Simulation summary

monoclinic ZrO2 in P21/c, Te on O's site, charge +1, spin 1/2, on the O site with 3 Zr at a mean 2.09 Å, about C1 symmetry, nucleus: Zr with 6 O at 2.04 to 2.31 Å and 1 Te at 2.71 Å, 2.71 Å from the atom with the most spin | HSE06 (remark: this charge is never the stable one; the isotropic part is numerically unsure by about 3 MHz; the isotropic part lacks core polarization) | ⁹¹Zr principal hyperfine coupling constant of smallest magnitude -46.0 MHz | ⁹¹Zr hyperfine interaction tensor eigenvalue of second-largest magnitude -49.7 MHz | A(⁹¹Zr) principal value (largest in magnitude) -89.2 MHz